Compound & System & Functional & Remark & 0 K thermochemical threshold energy [eV] \\
\hline
the gas-phase ion-pair formation e⁻ + AlMe2(nPr) → AlMe2⁺ + nPr⁻ + e⁻ & - & B2GP-PLYP-D3(BJ)//ωB97X-D3(BJ) & not checked against measurements & 9.49 \\
the gas-phase dissociative electron attachment e⁻ + H2Se → SeH⁻ + H & - & B2GP-PLYP-D3(BJ)//ωB97X-D3(BJ) & not checked against measurements & 1.14 \\
gas-phase ion-pair formation e⁻ + ZrCp2Me → ZrCpMe⁺ + Cp⁻ + e⁻ & - & PBE0-D3(BJ)//ωB97X-D3(BJ) & not checked against measurements & 8.59 \\
appearance of O⁺ from gaseous CrO$_{2}$I$_{2}$ under electron impact (co-products: CrOI$_{2}$ + 2 e⁻) & - & PBE0-D3(BJ)//ωB97X-D3(BJ) & not checked against measurements; the double hybrid and the other functionals disagree & 17.56 \\
gas-phase DEA reaction BaCl$_{2}$ + e⁻ → BaCl⁻ + Cl & - & CCSD(T)//ωB97X-D3(BJ) & not checked against measurements & 3.86 \\
gas-phase dissociative electron attachment e⁻ + ZnCl(OtBu) → ZnCl⁻ + OtBu & - & PBE0-D3(BJ)//ωB97X-D3(BJ) & not checked against measurements & 1.38 \\
gas-phase dissociative electron attachment e⁻ + Ti(MeCp)I3 → TiI3 + MeCp⁻ & - & B2GP-PLYP-D3(BJ)//ωB97X-D3(BJ) & not checked against measurements & 2.30 \\
gas-phase DEA reaction C$_{2}$H$_{5}$Cl + e⁻ → CH$_{3}$CHCl⁻ + H & parent molecule: chloroethane & CCSD(T)//ωB97X-D3(BJ) & not checked against measurements & 3.60 \\
gas-phase ion-pair formation e⁻ + SnMe3(vinyl) → SnMe2(vinyl)⁺ + CH3⁻ + e⁻ & - & B2GP-PLYP-D3(BJ)//ωB97X-D3(BJ) & not checked against measurements & 9.17 \\
gas-phase dissociative electron attachment e⁻ + InCl2(OMe) → InCl2 + OCH3⁻ & - & B2GP-PLYP-D3(BJ)//ωB97X-D3(BJ) & not checked against measurements & 1.38 \\
gas-phase dissociative ionization e⁻ + GeMe3Cl → GeMe3⁺ + Cl + 2 e⁻ & - & B2GP-PLYP-D3(BJ)//ωB97X-D3(BJ) & not checked against measurements & 10.73 \\
TaCl$_{3}$I + Cl⁻ channel of DEA to gaseous TaCl$_{4}$I & - & CCSD(T)//ωB97X-D3(BJ) & not checked against measurements & 0.02 \\
ZnBr⁺ + Br + 2e⁻ channel in electron ionization of gaseous ZnBr$_{2}$ & - & PBE0-D3(BJ)//ωB97X-D3(BJ) & not checked against measurements & 12.51 \\
gas-phase dissociative ionization e⁻ + iBu → iPr⁺ + CH2 + 2 e⁻ & parent molecule: isobutyl radical & CCSD(T)//ωB97X-D3(BJ) & not checked against measurements & 11.50 \\
gas-phase DEA reaction GeCl$_{2}$I$_{2}$ + e⁻ → GeClI$_{2}$⁻ + Cl & - & CCSD(T)//ωB97X-D3(BJ) & not checked against measurements & -0.19 \\
gas-phase dissociative ionization e⁻ + InMe(NH2)2 → InMe(NH2)⁺ + NH2 + 2 e⁻ & - & B2GP-PLYP-D3(BJ)//ωB97X-D3(BJ) & not checked against measurements & 9.31 \\
formation of the CrO$_{2}$⁺/Cl⁻ ion pair in electron collisions with free CrO$_{2}$Cl molecules & - & r2SCAN-D4//ωB97X-D3(BJ) & not checked against measurements; the double hybrid and the other functionals disagree & 10.01 \\
gas-phase dissociative ionization e⁻ + BH(OMe)2 → B(OMe)2 + H⁺ + 2 e⁻ & - & B2GP-PLYP-D3(BJ)//ωB97X-D3(BJ) & not checked against measurements & 18.06 \\
the gas-phase dissociative ionization e⁻ + ZrCp(NH2) → Zr(NH2)⁺ + Cp + 2 e⁻ & - & CCSD(T)//ωB97X-D3(BJ) & not checked against measurements & 10.73 \\
gas-phase dissociative ionization e⁻ + HfF(NMe2) → Hf(NMe2)⁺ + F + 2 e⁻ & - & CCSD(T)//ωB97X-D3(BJ) & not checked against measurements; spin-contaminated & 12.84 \\
the gas-phase ion-pair formation e⁻ + SnF2I → SnF2⁺ + I⁻ + e⁻ & - & r2SCAN-D4//ωB97X-D3(BJ) & not checked against measurements & 8.63 \\
WClBr + Br⁻ channel of DEA to gaseous WClBr$_{2}$ & - & r2SCAN-D4//ωB97X-D3(BJ) & not checked against measurements; a ground state's spin is unsure & 0.57 \\
the gas-phase dissociative electron attachment e⁻ + SiH3CH2SiH2Me → SiH3CH2SiHCH3 + H⁻ & parent molecule: 1,3-disilabutane & r2SCAN-D4//ωB97X-D3(BJ) & not checked against measurements & 3.06 \\
appearance of H⁺ from gaseous HOF under electron impact (co-products: OF + 2 e⁻) & - & r2SCAN-D4//ωB97X-D3(BJ) & not checked against measurements & 17.59 \\